First-principles data

compound	system	theory	remark	result
amorphous phase of In-Ga-Zn-O with 1:2:1 cation stoichiometry	O atom (neighbours Ga at 1.82 Å (which has 4 O), Ga at 1.85 Å (4 O), Zn at 1.97 Å (4 O)), undefected host, quenched structure no. 5, broadening width 1 eV, energies corrected to reproduce the experimental peak in ZnO	LAK with a full core hole on r2SCAN geometries	not checked against measurements; a learned potential made the glass	cross section at the 1st of 3 maxima in the O K-edge NEXAFS spectrum 0.99 Mb; σ_abs at O K-edge peak 2 of 3 0.92 Mb; O K-edge absorption cross section at the 3rd of 3 peaks 0.46 Mb
amorphous phase of In-Ga-Zn-O with 1:3:2 cation stoichiometry	mean spectrum of 8 random O atoms, undefected host, quenched structure no. 6, broadening width 1 eV, energies corrected to reproduce the experimental peak in ZnO	LAK with a full core hole on r2SCAN geometries	not checked against measurements; a learned potential made the glass	cross section at the 1st of 2 maxima in the O K-edge NEXAFS spectrum 1.12 Mb; σ_abs at O K-edge peak 2 of 2 0.37 Mb
reduced-density amorphous InGaZnO4 (ρ = 4.75 g cm⁻³)	O atom (neighbours Ga at 1.87 Å (which has 4 O), In at 2.07 Å (5 O), In at 2.24 Å (6 O); 1.81 Å from the defect) at an O vacancy (charge +2; the missing O was bonded to 2 In and 1 Ga; nearest metals Ga at 2.1 Å, In at 2.3 Å, In at 3.2 Å, In at 3.2 Å and Zn at 4.0 Å), broadening width 1 eV, energies corrected to reproduce the experimental peak in ZnO	r2SCAN with a full core hole	not checked against measurements; a learned potential made the glass; includes a lasting rearrangement of the glass	cross section at the 1st of 4 maxima in the O K-edge NEXAFS spectrum 1.08 Mb; σ_abs at O K-edge peak 2 of 4 0.94 Mb; O K-edge absorption cross section at the 3rd of 4 peaks 0.57 Mb; peak absorption cross section σ_peak at the oxygen K edge (4th peak out of 4) 0.52 Mb
amorphous indium zinc oxide with an atomic In:Zn ratio of 2:1	O atom (neighbours Zn at 2.05 Å (which has 5 O), In at 2.13 Å (6 O), In at 2.15 Å (6 O), In at 2.17 Å (6 O)), undefected host, quenched structure no. 3, broadening width 1 eV, energies corrected to reproduce the experimental peak in ZnO	r2SCAN with a full core hole	not checked against measurements; a learned potential made the glass	cross section at the 1st of 2 maxima in the O K-edge NEXAFS spectrum 0.87 Mb; σ_abs at O K-edge peak 2 of 2 0.82 Mb
amorphous phase of In-Ga-Zn-O with 1:1:4 cation stoichiometry	O atom (neighbours Zn at 1.92 Å (which has 4 O), Zn at 1.97 Å (4 O), Zn at 2.03 Å (3 O), Zn at 2.04 Å (4 O); 3.44 Å from the defect) at an O vacancy (charge 0; the missing O was bonded to 4 Zn; nearest metals Zn at 1.6 Å, Zn at 1.9 Å, Zn at 1.9 Å, Zn at 3.0 Å and In at 3.6 Å), broadening width 1 eV, energies corrected to reproduce the experimental peak in ZnO	r2SCAN with a full core hole	not checked against measurements; a learned potential made the glass	cross section at the 1st of 2 maxima in the O K-edge NEXAFS spectrum 1.26 Mb; σ_abs at O K-edge peak 2 of 2 0.33 Mb
amorphous In-Ga-Zn oxide (In:Ga:Zn = 3:2:1)	O atom (neighbours In at 2.04 Å (which has 6 O), In at 2.07 Å (5 O), In at 2.12 Å (6 O); 2.58 Å from the defect) at an O vacancy (charge 0; the missing O was bonded to 3 In and 1 Ga; nearest metals Ga at 1.6 Å, In at 2.0 Å, In at 2.6 Å, In at 2.6 Å and In at 3.6 Å), 1 eV broadening, energy scale calibrated to ZnO's measured peak	LAK with a full core hole on r2SCAN geometries	not checked against measurements; a learned potential made the glass	cross section at the 1st of 2 maxima in the O K-edge NEXAFS spectrum 0.97 Mb; σ_abs at O K-edge peak 2 of 2 0.84 Mb
amorphous phase of In-Ga-Zn-O with 1:4:1 cation stoichiometry	O atom (neighbours Ga at 1.89 Å (which has 5 O), Zn at 1.96 Å (4 O), In at 2.07 Å (5 O)), undefected host, quenched structure no. 3, broadening width 1 eV, energies corrected to reproduce the experimental peak in ZnO	r2SCAN with half a core hole	not checked against measurements; a learned potential made the glass	cross section at the 1st of 3 maxima in the O K-edge NEXAFS spectrum 1.13 Mb; σ_abs at O K-edge peak 2 of 3 0.67 Mb; O K-edge absorption cross section at the 3rd of 3 peaks 0.69 Mb
amorphous gallium zinc oxide with an atomic Ga:Zn ratio of 2:1	O atom (neighbours Ga at 1.90 Å (which has 4 O), Ga at 1.93 Å (5 O), Zn at 2.05 Å (6 O), Zn at 2.12 Å (4 O)), undefected host, quenched structure no. 1, broadening width 1 eV, energies corrected to reproduce the experimental peak in ZnO	r2SCAN with half a core hole	not checked against measurements; a learned potential made the glass	cross section at the 1st of 2 maxima in the O K-edge NEXAFS spectrum 1.12 Mb; σ_abs at O K-edge peak 2 of 2 1.20 Mb